{"formula": "Mo(PhEt)2 adsorbed on Mo(321)", "case": "PhEt: ethylbenzene", "xc": "rev-vdW-DF2", "shortest bond from adsorbate Mo to surface Mo [Å]": 2.58, "shortest adsorbate-to-substrate C–Mo bond distance [Å]": 2.19, "shortest adsorbate-to-substrate H–Mo bond distance [Å]": 2.17, "longest carbon-carbon bond length in the adsorbate [Å]": 1.54, "longest Mo–C bond in the adsorbed species [Å]": 2.69}